## product complex of the gas-phase reaction HfCpCl3 + Si(CH3)(OSiH3)3 → Hf(CH3)Cl3 + Si(OSiH3)3(cyclo[CHCHCHCHCH]), singlet; second reactant: a molecular model of a methyl; surface modeled: a low-k organosilicate
ωB97X-D3(BJ) results
interatomic distance R(Hf-C) for the bond cleaved during the reaction: 4.44 Å
Hf–C Mayer BO (bond cleaved in the reaction): 0.00
interatomic distance R(Si-C) for the bond cleaved during the reaction: 3.40 Å
Si–C Mayer BO (bond cleaved in the reaction): 0.03
hafnium–carbon distance for the bond that the reaction forms: 2.24 Å
Mayer bond index of the Hf-C bond that the reaction creates: 1.07

## Mo (Im-3m), W migration by the vacancy mechanism, path: the lowest for long-range travel, on Mo's site, paired with a vacancy of Mo
PBEsol results
diffusion energy barrier: 1.54 eV

## O-site N dopant in amorphous InGaZnO (In/Ga/Zn = 1/3/2), at an O site originally bonded to Ga at 1.79 Å, Zn at 1.94 Å, Zn at 2.10 Å, In at 2.41 Å, Fermi level at the conduction band minimum, against ½N2 and ½O2
HSE06 results
remark: a learned potential made the glass; not checked against measurements, and a related check on crystals missed; one site in one model
formation energy in charge state -1: 3.87 eV

## 4H-silicon carbide, Fe(i) defect, 4H polytype, charge +1, spin 3/2, about C3v symmetry, nucleus: Si with 4 C at 1.86 to 1.94 Å and 1 Fe at 2.48 Å, 2.48 Å from the atom with the most spin, mean of 3 alike
r2SCAN on HSE06 geometries results
remark: the isotropic part lacks core polarization
A_iso(²⁹Si): -5.23 MHz
b(²⁹Si) (A∥ = a + 2b): 0.66 MHz

## gaseous MnI(CO)⁻, anion of: carbonyliodomanganese
ωB97M-V//ωB97X-D3(BJ) results
remark: spin-contaminated
ground state multiplicity M: 4

## scandium-doped AlN, hexagonal BN-like polymorph with planarity enforced, 41.7% cation-site doping, clamped to the wurtzite phase's (0001) plane at 0% biaxial strain, one quasi-random Al28Sc20N48 cell
r2SCAN results
remark: not checked against measurements
a-axis lattice constant: 3.307 Å
c-axis lattice parameter: 4.508 Å

## one substitutional aluminum atom on the titanium sublattice 0.6 Å beneath the Si/Ti-terminated (131) facet of TiSi2 in the C54 structure, axes a < b < c
r2SCAN+rVV10 on rescaled rev-vdW-DF2 geometries results
remark: the same calculation in rev-vdW-DF2 missed its lab check on pure metals
substitution energy E_sub (Al on the Ti site, elemental solid reference states): 2.19 eV
seg. energy (ref. like site at depth 4.6 Å, negative favors this site): -0.65 eV

## first intermediate in the aqueous cleavage of the Hf-O bond of Hf(OH)3-OZr(OH)3 (a cluster model of doped or mixed HfO2) by F⁻, 3 further explicit waters, etchant at 1 mol/L, a path on which the metal first binds the new group; at this point: with the bond whole and a new group other than water on the metal
B3LYP-D4/C-PCM results
internuclear distance of the scissile Hf–O bond to the leaving group: 2.045 Å
internuclear separation R(Hf–F) of the new bond: 2.045 Å
∠(new ligand–central atom–leaving group): 172 deg